DLPNO-CCSD(T)/CBS//B3LYP-D4 plus ωB97M-V/SMD solvation predicts that the aqueous Si(OH)₂F-OSiH₃ + HF reaction (Si–O cleavage, SiO₂ cluster model) (explicit solvation by 3 further H2O, 1 mol dm⁻³ etchant, by an associative mechanism) (remark: this method missed its lab check) has a free energy of activation ΔG_act (25 °C, max. rise from reactants or any prior minimum) of 52.0 kJ mol⁻¹ and a log10 of the per-bond transition state theory rate in s⁻¹ at 25 °C in 1 M etchant of 3.7.

ωB97M-V/SMD//B3LYP-D4 gives the aqueous cleavage of the Al-O bond of [C2H8AlO8]⁺ (SMILES O=C1[O][Al+:1](<-[OH2])(<-[OH2])(<-[OH2])(<-[OH2:2])[O]C1=O, between its mapped atoms) by water (H₂O/H₂O exchange in pure water, 3 explicit waters in addition to the reactants) (remark: this method missed its lab check; ωB97M-V's barriers on metals are below measured ones) a free energy of activation ΔG_act (25 °C, max. rise from reactants or any prior minimum) of 37.8 kJ mol⁻¹ and a log10 of the per-bond transition state theory rate in s⁻¹ at 25 °C in pure H2O of 6.2.

ωB97M-V/SMD//B3LYP-D4 gives the aqueous cleavage of the As-O bond of As(OH)2-OAs(OH)2 (a cluster model of the native oxide of a III-V compound of As) by H3PO4 (3 further explicit waters, etchant at 1 mol/L, direct path with no adduct) (remark: this method missed its lab check) a free energy of activation ΔG_act (25 °C, max. rise from reactants or any prior minimum) of 59.5 kJ mol⁻¹, a log10 of the per-bond transition state theory rate in s⁻¹ at 25 °C in 1 M etchant of 2.4 and a log10 of the bimolecular Eyring rate constant per bond (L mol⁻¹ s⁻¹, 25 °C, dilute limit) of 2.4.

ωB97M-V/SMD//B3LYP-D4 gives the aqueous cleavage of the Ge-Ge bond of Ge(GeH3)(OH)2-GeH3 (a cluster model of germanium) by water (helped by F⁻) (3 further explicit waters, etchant at 1 mol/L, direct path with no adduct) (remark: this method missed its lab check; ωB97M-V's barriers for Ge and SiGe are far above those from measured etch rates) a free energy of activation ΔG_act (25 °C, max. rise from reactants or any prior minimum) of 114.5 kJ mol⁻¹, a log10 of the per-bond transition state theory rate in s⁻¹ at 25 °C in 1 M etchant of -7.3 and a log10 of the bimolecular Eyring rate constant per bond (L mol⁻¹ s⁻¹, 25 °C, dilute limit) of -7.3.

ωB97M-V/SMD//B3LYP-D4 gives the aqueous oxidation of the Ge-Ge bond of GeH(SiH3)2-GeH3 (a cluster model of SiGe) by HO2⁻ (3 further explicit waters, etchant at 1 mol/L, an alternative to the lowest path found, one-step oxidation) (remark: this method missed its lab check; ωB97M-V's barriers for Ge and SiGe are far above those from measured etch rates) a free energy of activation ΔG_act (25 °C, max. rise from reactants or any prior minimum) of 116.8 kJ mol⁻¹.

PBE0-D3(BJ)/SMD//B3LYP-D4 gives low-k OSG Si-C scission by OH⁻(aq) with N(CH₃)₄⁺(aq) (cluster model Si(OH)₃-CH₃) (associative reaction path, 1 M etchant as a preformed complex, 3 added explicit waters) (remark: this method missed its lab check; B3LYP-D4 and ωB97M-V disagree, so the saddle may be misplaced) a free energy of activation ΔG_act (25 °C, max. rise from reactants or any prior minimum) of 131.0 kJ mol⁻¹ and a log10 k (Eyring, per bond, k in s⁻¹, 25 °C, 1 M preassociated etchant) of -10.2.

PBE0-D3(BJ)/SMD//B3LYP-D4 predicts that the aqueous GaCl₂(H₂O)-PH₂ + HBr reaction (Ga–P cleavage, GaP cluster model) (extra explicit H2O: 3, etchant: 1 mol/L, preassociated, pathway: metal binds incoming ligand first) (remark: this method missed its lab check; the metal has fewer neighbors than in many solids, so may react far more easily than its film; the metal may hold too few waters; ωB97M-V's barriers on metals are below measured ones) has a free energy of activation ΔG_act (25 °C, max. rise from reactants or any prior minimum) of 26.5 kJ mol⁻¹ and a log10 k (Eyring, per bond, k in s⁻¹, 25 °C, 1 M preassociated etchant) of 8.1.

PBE0-D3(BJ)/SMD//B3LYP-D4 gives the aqueous cleavage of the Si-Br bond of Si(SiH3)3-Br (a cluster model of silicon after a halogen's etch) by H3PO4 (3 further explicit waters, etchant at 1 mol/L, associative path) (remark: this method missed its lab check; rough, as its top isn't a saddle) a free energy of activation ΔG_act (25 °C, max. rise from reactants or any prior minimum) of 54.2 kJ mol⁻¹ and a log10 of the per-bond transition state theory rate in s⁻¹ at 25 °C in 1 M etchant of 3.3.

r2SCAN-D4/SMD//B3LYP-D4 predicts that the aqueous cleavage of the Si-O bond of Si(CH3)2-O in the ring Si(CH3)2O(SiH2O)2 (a cluster model of a low-k organosilicate) by acid hydrolysis with H3O⁺ (reactants plus 3 explicit H2O, etchant conc. 1 M, direct non-adduct route) (remark: this method missed its lab check; probably too high, as the hydronium must stay beside the bond) has a free energy of activation ΔG_act (25 °C, max. rise from reactants or any prior minimum) of 99.3 kJ mol⁻¹ and a log10 of the per-bond transition state theory rate in s⁻¹ at 25 °C in 1 M etchant of -4.6.

r2SCAN-D4/SMD//B3LYP-D4 predicts that the Si–Cl cleavage reaction of SiH₃-Cl with HF₂⁻ in water (3 additional explicit waters, etchant concentration 1 mol/L, associative mechanism, alternative to the lowest-energy path located) (remark: this method missed its lab check; rough, as a constrained structure stands in for a saddle) has a free energy of activation ΔG_act (25 °C, max. rise from reactants or any prior minimum) of 28.0 kJ mol⁻¹.

LC-ωPBE-D3(BJ)/SMD//B3LYP-D4 predicts that the aqueous Si(NH₂)₃-N(CH₃)₂ + H₃PO₄ reaction (Si–N cleavage, SiCN cluster model) (explicit solvation by 3 further H2O, 1 mol dm⁻³ etchant, by an associative mechanism) (remark: this method missed its lab check; probably overstates the barrier, as another protonated group would leave first; ωB97M-V's Si-N barriers are far below those from measured etch rates) has a free energy of activation ΔG_act (25 °C, max. rise from reactants or any prior minimum) of 52.3 kJ mol⁻¹ and a log10 of the per-bond transition state theory rate in s⁻¹ at 25 °C in 1 M etchant of 3.6.

r2SCAN-D4/SMD//B3LYP-D4 predicts that the aqueous cleavage of the Si-B bond of Si(OH)3-BH3⁻ (a cluster model of boron-doped silicon) by HF2⁻ (reactants plus 3 explicit H2O, etchant conc. 1 M, direct non-adduct route) (remark: this method missed its lab check; continuum solvation is poor at so high a charge) has a free energy of activation ΔG_act (25 °C, max. rise from reactants or any prior minimum) of 79.3 kJ mol⁻¹ and a log10 of the per-bond transition state theory rate in s⁻¹ at 25 °C in 1 M etchant of -1.1.

ωB97M-V/SMD//B3LYP-D4 gives the aqueous cleavage of the Si-C bond of Si(NH2)3-CH2SiH3 (a cluster model of SiCN) by OH⁻ (3 further explicit waters, etchant at 1 mol/L, associative path) (remark: this method missed its lab check) a free energy of activation ΔG_act (25 °C, max. rise from reactants or any prior minimum) of 104.7 kJ mol⁻¹, a log10 of the per-bond transition state theory rate in s⁻¹ at 25 °C in 1 M etchant of -5.6 and a log10 of the bimolecular Eyring rate constant per bond (L mol⁻¹ s⁻¹, 25 °C, dilute limit) of -5.6.

PBE0-D3(BJ)/SMD//B3LYP-D4 predicts that the aqueous cleavage of the B-F bond of [B(OH)3-F]⁻ by acid hydrolysis with H3O⁺ (3 further explicit waters, etchant at 1 mol/L, dissociative path) (remark: this method missed its lab check) has a free energy of activation ΔG_act (25 °C, max. rise from reactants or any prior minimum) of 41.1 kJ mol⁻¹ and a log10 of the per-bond transition state theory rate in s⁻¹ at 25 °C in 1 M etchant of 5.6.

ωB97M-V/SMD//B3LYP-D4 gives the aqueous cleavage of the Si-O bond of Si(OH)2F-OSiH3 (a cluster model of SiO2) by acid hydrolysis with H3O⁺ (no further explicit waters, etchant at 1 mol/L, associative path) (remark: this method missed its lab check; with so few waters the separated reactants lie too high, so the etchant seems too reactive) a free energy of activation ΔG_act (25 °C, max. rise from reactants or any prior minimum) of 82.8 kJ mol⁻¹, a log10 of the per-bond transition state theory rate in s⁻¹ at 25 °C in 1 M etchant of -1.7 and a log10 of the bimolecular Eyring rate constant per bond (L mol⁻¹ s⁻¹, 25 °C, dilute limit) of -1.7.

LC-ωPBE-D3(BJ)/SMD//B3LYP-D4 gives the [B(OH)F₂-OSiH₃]⁻ + HF₂⁻ reaction (B–O bond cleavage, aqueous, cluster model of borosilicate glass) (3 additional explicit water molecules, 1 M etchant, dissociative pathway) (remark: this method missed its lab check; continuum solvation is poor at so high a charge; rough, as its top isn't a saddle) a free energy of activation ΔG_act (25 °C, max. rise from reactants or any prior minimum) of 95.4 kJ mol⁻¹ and a log10 of the per-bond transition state theory rate in s⁻¹ at 25 °C in 1 M etchant of -3.9.

DLPNO-CCSD(T)/CBS//B3LYP-D4 plus ωB97M-V/SMD solvation predicts that the aqueous cleavage of the Si-O bond of Si(SiH3)3-OH (a cluster model of silicon) by F⁻ (explicit solvation by 3 further H2O, 1 mol dm⁻³ etchant, by an associative mechanism) (remark: this method missed its lab check) has a free energy of activation ΔG_act (25 °C, max. rise from reactants or any prior minimum) of 92.2 kJ mol⁻¹ and a log10 of the per-bond transition state theory rate in s⁻¹ at 25 °C in 1 M etchant of -3.4.

PBE0-D3(BJ)/SMD//B3LYP-D4 gives Ge–O bond cleavage in GeH₂(GeH₃)–OH (germanium cluster model) by HCl in aqueous solution (associative reaction path, 1 M etchant as a preformed complex, 3 added explicit waters) (remark: this method missed its lab check) a free energy of activation ΔG_act (25 °C, max. rise from reactants or any prior minimum) of 24.7 kJ mol⁻¹ and a log10 k (Eyring, per bond, k in s⁻¹, 25 °C, 1 M preassociated etchant) of 8.5.

r2SCAN-D4/SMD//B3LYP-D4 gives the aqueous oxidation of the Si-Si bond of SiH3-SiH3 (a cluster model of silicon) by peracetic acid (one-step oxidation, [etchant] = 1 M, 3 extra explicit H2O) (remark: this method missed its lab check) a free energy of activation ΔG_act (25 °C, max. rise from reactants or any prior minimum) of 75.4 kJ mol⁻¹ and a log10 of the per-bond transition state theory rate in s⁻¹ at 25 °C in 1 M etchant of -0.4.

LC-ωPBE-D3(BJ)/SMD//B3LYP-D4 gives the Si–Si oxidation reaction between the ClO⁻ anion and the SiH₂(SiH₃)–SiH₃ molecular cluster model of silicon in water (microsolvated by 3 additional H2O, c(etchant) = 1 mol/L, oxidation in multiple steps) (remark: this method missed its lab check) a free energy of activation ΔG_act (25 °C, max. rise from reactants or any prior minimum) of 81.4 kJ mol⁻¹ and a log10 of the per-bond transition state theory rate in s⁻¹ at 25 °C in 1 M etchant of -1.5.

ωB97M-V/C-PCM//B3LYP-D4 predicts that the aqueous oxidation of the Si-Ge bond of SiH2(OH)-Ge(SiH3)3 (a cluster model of SiGe) by peracetic acid (3 further explicit waters, etchant at 1 mol/L, multistep oxidation) (remark: this method missed its lab check; ωB97M-V's barriers for Ge and SiGe are far above those from measured etch rates) has a free energy of activation ΔG_act (25 °C, max. rise from reactants or any prior minimum) of 85.6 kJ mol⁻¹ and a log10 of the per-bond transition state theory rate in s⁻¹ at 25 °C in 1 M etchant of -2.2.

ωB97M-V/SMD//B3LYP-D4 gives Ge–H cleavage of Ge(GeH₃)₃-H by OH⁻ (germanium cluster model, aqueous) (reactants plus 3 explicit H2O, etchant conc. 1 M, direct non-adduct route) (remark: this method missed its lab check; rough, as its top isn't a saddle; ωB97M-V's barriers for Ge and SiGe are far above those from measured etch rates) a free energy of activation ΔG_act (25 °C, max. rise from reactants or any prior minimum) of 128.1 kJ mol⁻¹, a log10 of the per-bond transition state theory rate in s⁻¹ at 25 °C in 1 M etchant of -9.6 and a log10 of the bimolecular Eyring rate constant per bond (L mol⁻¹ s⁻¹, 25 °C, dilute limit) of -9.6.

ωB97M-V/SMD//B3LYP-D4 predicts that the Si-O bond-breaking step in wet etching of low-k SiCOH (modeled by the Si(CH₃)(OH)₂-OH cluster) by H₃PO₄ in water (3 additional explicit waters, etchant concentration 1 mol/L, associative mechanism, alternative to the lowest-energy path located) (remark: this method missed its lab check) has a free energy of activation ΔG_act (25 °C, max. rise from reactants or any prior minimum) of 83.0 kJ mol⁻¹.

ωB97M-V/SMD//B3LYP-D4 predicts that the reaction of the F⁻ ion with SiH₂(SiH₃)-H (a cluster model of Si) in water that breaks the Si-H bond (explicit solvation by 3 further H2O, 1 mol dm⁻³ etchant, by an associative mechanism) (remark: this method missed its lab check) has a free energy of activation ΔG_act (25 °C, max. rise from reactants or any prior minimum) of 114.1 kJ mol⁻¹, a log10 of the per-bond transition state theory rate in s⁻¹ at 25 °C in 1 M etchant of -7.2 and a log10 of the bimolecular Eyring rate constant per bond (L mol⁻¹ s⁻¹, 25 °C, dilute limit) of -7.2.

PBE0-D3(BJ)/SMD//B3LYP-D4 predicts that Ge–H cleavage of Ge(GeH₃)(OH)₂-H by OH⁻ (germanium cluster model, aqueous) (explicit solvation by 3 further H2O, 1 mol dm⁻³ etchant, by an associative mechanism) (remark: this method missed its lab check; ωB97M-V's barriers for Ge and SiGe are far above those from measured etch rates) has a free energy of activation ΔG_act (25 °C, max. rise from reactants or any prior minimum) of 94.0 kJ mol⁻¹ and a log10 of the per-bond transition state theory rate in s⁻¹ at 25 °C in 1 M etchant of -3.7.

ωB97M-V/C-PCM//B3LYP-D4 gives the oxidation of the germanium model compound GeHF₂–GeH₃ at its Ge–Ge bond by the HO₂⁻ anion in water (microsolvated by 3 additional H2O, c(etchant) = 1 mol/L, oxidation in multiple steps) (remark: this method missed its lab check; probably too high, as this functional overestimates saddles with a long O-O bond; ωB97M-V's barriers for Ge and SiGe are far above those from measured etch rates) a free energy of activation ΔG_act (25 °C, max. rise from reactants or any prior minimum, even off-path) of 100.4 kJ mol⁻¹ and a log10 of the per-bond transition state theory rate in s⁻¹ at 25 °C in 1 M etchant of -4.8.

DLPNO-CCSD(T)/CBS//B3LYP-D4 plus ωB97M-V/SMD solvation gives OH⁻ attack on a Si(OH)₃-OSi(OH)₃ cluster representing SiO₂ with Si–O bond rupture in aqueous medium (explicit solvation by 2 further H2O, 1 mol dm⁻³ etchant, by an associative mechanism) (remark: this method missed its lab check) a free energy of activation ΔG_act (25 °C, max. rise from reactants or any prior minimum) of 47.8 kJ mol⁻¹ and a log10 of the per-bond transition state theory rate in s⁻¹ at 25 °C in 1 M etchant of 4.4.

r2SCAN-D4/SMD//B3LYP-D4 gives OH⁻ attack on a Zr(OH)₃-OZr(OH)₃ cluster representing ZrO₂ with Zr–O bond rupture in aqueous medium (microsolvated by 3 additional H2O, c(etchant) = 1 mol/L, bond hydrolysis) (remark: this method missed its lab check; the metal has fewer neighbors than in many solids, so may react far more easily than its film; the metal may hold too few waters; ωB97M-V's barriers on metals are below measured ones; forms with a further bridge, which can be much lower, were left out) a free energy of activation ΔG_act (25 °C, max. rise from reactants or any prior minimum) of 40.4 kJ mol⁻¹ and a log10 of the per-bond transition state theory rate in s⁻¹ at 25 °C in 1 M etchant of 5.7.

PBE0-D3(BJ)/SMD//B3LYP-D4 predicts that the aqueous OH⁻ etch step on SiN_x (cage cluster Si₄(NH)₆, Si-N bond broken at corner Si(OH)-NH, other corners H-passivated) (explicit solvation by 3 further H2O, 1 mol dm⁻³ etchant, by an associative mechanism) (remark: this method missed its lab check; ωB97M-V's Si-N barriers are far below those from measured etch rates) has a free energy of activation ΔG_act (25 °C, max. rise from reactants or any prior minimum) of 63.5 kJ mol⁻¹ and a log10 of the per-bond transition state theory rate in s⁻¹ at 25 °C in 1 M etchant of 1.7.

PBE0-D3(BJ)/SMD//B3LYP-D4 predicts that Si–H bond breaking by F⁻ attack on Si(GeH₃)₂F-H in water (cluster model for SiGe) (explicit solvation by 3 further H2O, 1 mol dm⁻³ etchant, by an associative mechanism) (remark: this method missed its lab check) has a free energy of activation ΔG_act (25 °C, max. rise from reactants or any prior minimum) of 91.0 kJ mol⁻¹ and a log10 of the per-bond transition state theory rate in s⁻¹ at 25 °C in 1 M etchant of -3.1.

DLPNO-CCSD(T)/CBS//B3LYP-D4 plus ωB97M-V/SMD solvation predicts that Si–N scission by OH⁻(aq) in SiH₃-NHSiH₃ (H-rich nitride/polysilazane cluster model) (explicit solvation by 3 further H2O, 1 mol dm⁻³ etchant, by an associative mechanism) (remark: this method missed its lab check; ωB97M-V's Si-N barriers are far below those from measured etch rates) has a free energy of activation ΔG_act (25 °C, max. rise from reactants or any prior minimum) of 48.4 kJ mol⁻¹ and a log10 of the per-bond transition state theory rate in s⁻¹ at 25 °C in 1 M etchant of 4.3.

r2SCAN-D4/SMD//B3LYP-D4 gives the aqueous cleavage of the Si-O bond of Si(CH3)2F-OSiH3 (a cluster model of a low-k organosilicate) by water (3 further explicit waters, in pure water, associative path) (remark: this method missed its lab check; a lower path may exist) a free energy of activation ΔG_act (25 °C, max. rise from reactants or any prior minimum) of 94.6 kJ mol⁻¹ and a log10 of the per-bond transition state theory rate in s⁻¹ at 25 °C in pure H2O of -3.8.